Crystal & Symmetry & Method & Remark & Net moment [μB per atom] \\
\hline
K2Zn5As4 & Cmcm, no. 63 & r2SCAN & - & 0.00 \\
PrMgGe & P4/nmm, no. 129 & r2SCAN & 4f moments left out & 0.27 \\
BiAl7V24O72 & P-1, no. 2 & r2SCAN & - & 0.00 \\
LiPd4Au4 & I4/mmm, no. 139 & r2SCAN & - & 0.00 \\
beta-sodium gallate & - & r2SCAN+rVV10 & - & 0.00 \\
LiLa4AlO8 & Cmmm, no. 65 & r2SCAN & - & 0.00 \\
LaHg2 & P6/mmm, no. 191 & r2SCAN+rVV10 & - & 0.09 \\
delafossite PrCuO2 & - & HSE06 & 4f moments left out & 0.00 \\
Zr2RhGe2 & C2/m & r2SCAN & - & 0.00 \\
W3GaAl3Ge2 & C2 & r2SCAN & - & 0.00 \\
La3CoGe3 & C2/m, no. 12 & r2SCAN & - & 0.00 \\
Hf3Re & Immm, no. 71 & r2SCAN & - & 0.00 \\
CaLaMgTaO6 & P21, no. 4 & r2SCAN+rVV10 & - & 0.00 \\
ScTiP & Pnma & r2SCAN & - & 0.00 \\
CuVP2Se6 & P1, no. 1 & r2SCAN+rVV10 & the magnetic order is undecided & 0.20 \\
10H-silicon carbide & P3m1, no. 156 & r2SCAN+rVV10 & - & 0.00 \\
CdIn4P4Se & R3m, no. 160 & r2SCAN+rVV10 & - & 0.00 \\
Mo2Fe3Si & P63/mmc, no. 194 & r2SCAN & - & 1.23 \\
CuZn2AlSe4 & I-42m, no. 121 & r2SCAN & - & 0.00 \\
Ag2MoBr6 & P-31c, no. 163 & r2SCAN+rVV10 & - & 0.22 \\
Pt3GeC32S16F48 & P-1, no. 2 & r2SCAN+D4 & - & 0.00 \\
(SeF6)11(TeF6) & P-3, no. 147 & optB86b-vdW & - & 0.00 \\
LaCuSe2 & P21/c, no. 14 & r2SCAN+rVV10 & - & 0.00 \\
CeBi2O4Se & P4/mmm, no. 123 & r2SCAN+rVV10 & - & 0.00 \\
BiAlTeO6 & P-31c, no. 163 & HSE06 & - & 0.00 \\
Cu2Zn & P-3m1, no. 164 & rev-vdW-DF2 & - & 0.00 \\
HgCd2S3 & Cc, no. 9 & HSEsol & - & 0.00 \\
Gd2Os & I4/mmm, no. 139 & r2SCAN+rVV10 & - & 0.00 \\
Zn5SeS4 & R3m & r2SCAN+rVV10 & - & 0.00 \\
LiSr4Si4N8F & P4nc & r2SCAN & - & 0.00 \\
LaNi2AsO6 & P1 & r2SCAN+U+rVV10 & - & 0.00 \\
Ag8GaAs7Se16 & P-1 & r2SCANh & - & 0.00 \\